First-principles data

wurtzite GaN in P63mc, Cu on Ga's site, net spin 1 μB at charge -1 and 0 μB at charge -2 by HISS + one-dimensional multiphonon theory with HSE06 coupling (remark: other routes probably dominate; such values missed their lab check badly, and real capture can be far faster) => electron capture cross section by direct multiphonon emission at 300 K for the defect in charge state -1 2.7e-19 cm²
monoclinic HfO<sub>2</sub>, Os<sub>Hf</sub> defect, overall spin moment 2 μB when the defect charge is 0, 1 μB when it is -1 by r2SCAN + one-dimensional multiphonon theory with HSE06 coupling (remark: the host also self-traps holes; from an extrapolated curve; other routes probably dominate; such values missed their lab check badly, and real capture can be far faster) => direct nonradiative multiphonon hole capture cross section at T = 300 K, initial charge state -1 1.8e-24 cm²
4H-SiC in P6<sub>3</sub>mc, (Cl<sub>C</sub>–v<sub>C</sub>) defect complex, both defect sites at hexagonal (h) C positions, net magnetization 1 μB in charge state +2 and 0 μB in charge state +1, with charge state +2 in a metastable structure by HSE06 + one-dimensional multiphonon theory (remark: from an extrapolated curve; other routes probably dominate; such values missed their lab check badly, and real capture can be far faster) => electron capture cross section by direct multiphonon emission at 300 K for the defect in charge state +2 3.2e-20 cm², electron capture cross section by direct multiphonon emission at 150 K for the defect in charge state +2 2.1e-20 cm², electron capture cross section by direct multiphonon emission at 450 K for the defect in charge state +2 8.2e-20 cm², direct multiphonon electron capture coefficient at 300 K for the defect in charge state +2 6.3e-13 cm³/s, E<sub>σ</sub> for electron capture near 300 K, initial charge state q = +2 0.04 eV
diamond cubic Si in Fd-3m, interstitial Fe next to interstitial H, net spin 2 μB at charge +1 and 3 μB at charge 0, in a metastable form at charge 0 by HSE06 + one-dimensional multiphonon theory (remark: one vibration describes it poorly; from an extrapolated curve; near or past the s-wave limit, so it only shows fast capture; such values missed their lab check badly, and real capture can be far faster) => electron capture cross section by direct multiphonon emission at 300 K for the defect in charge state +1 3.3e-13 cm², electron capture cross section by direct multiphonon emission at 150 K for the defect in charge state +1 7.3e-13 cm², electron capture cross section by direct multiphonon emission at 450 K for the defect in charge state +1 2e-13 cm², direct multiphonon electron capture coefficient at 300 K for the defect in charge state +1 6.9e-06 cm³/s, E<sub>σ</sub> for electron capture near 300 K, initial charge state q = +1 -0.03 eV